First-principles data

Compound, Space group, Method, Result
La2Sc2Si2O, "I4/mmm, no. 139", r²SCAN, site moments (La) 0.18 μB; site moments (Sc) 0.09 μB
La2NbO5, "Pnma, no. 62", r²SCAN, site moments (Nb) 0.28 μB
La3Y2Sn3, "P6_3/mcm, no. 193", r²SCAN, site moments (La) 0.21 μB; site moments (Y) 0.25 μB; site moments (Sn) -0.06 μB
Ba2MnRhO6, "Fm-3m, no. 225", r²SCAN+U, site moments (Mn) 3.23 μB; site moments (Rh) 1.07 μB; site moments (O) 0.13 μB
Fe14CoAl, "Cmmm, no. 65", r²SCAN, site moments (Co) 1.95 μB; site moments (Al) -0.14 μB
NpSi, "Pnma, no. 62", r²SCAN, site moments (Np) 3.86 μB; site moments (Si) -0.04 μB
MnPd4Au4, "I4/mmm, no. 139", r²SCAN, site moments (Mn) 4.30 μB; site moments (Pd) 0.08 μB; site moments (Au) 0.03 μB
Fe5Rh2Pd2, C2/m, r²SCAN, site moments (Rh) 0.98 μB; site moments (Pd) 0.39 μB
PdPt7, "Fm-3m, no. 225", r²SCAN, site moments (Pd) 0.23 μB
BaBeNpS4, "P2_1/m, no. 11", r²SCAN, site moments (Np) 2.93 μB
Y5Rh2Bi, "I4/mcm, no. 140", r²SCAN, site moments (Rh) 0.04 μB
CrTiS4, "P2/m, no. 10", r²SCAN+rVV10, site moments (Cr) 2.37 μB; site moments (Ti) 0.07 μB
CrSnGeO6, "P4_2nm, no. 102", r²SCAN+U, site moments (Cr) 1.78 μB
SrEuTcH6, "F-43m, no. 216", r²SCAN, site moments (Eu) 6.59 μB; site moments (Tc) -0.35 μB